Q: What does PBEsol give for MgZnO2 (P4/mmm)?
A: The density is 5.283 g cm⁻³, the average nearest-neighbor distance ⟨dNN⟩ is 2.119 angstrom, the Mg–neighbour distance averaged over the 6 closest atoms is 2.122 angstrom and the Zn–neighbour distance averaged over the 6 closest atoms is 2.122 angstrom.

Q: What does PBEsol give for ordered In0.5Ga0.5N(11-20) surface (R3m, #160) (10.2 Å thin film)?
A: The ionization potential is 5.4 eV.

Task: estimate the r2SCAN result for a (110)-oriented film of dimagnesium plumbide (~10 Å thick, outermost Pb replaced by Cd).
Answer: electronic density of states near the Fermi level (within about 0.2 eV) 0.515 states/eV per atom

Q: What does optB86b-vdW give for the point defect B_{Al}× in AlBN2 (P3m1, #156) (supercell of 36 atoms)?
A: The computed largest eigenvalue gap in the neighborhood of the Fermi level is 4.256 eV and the computed HOMO-LUMO gap is 4.256 eV.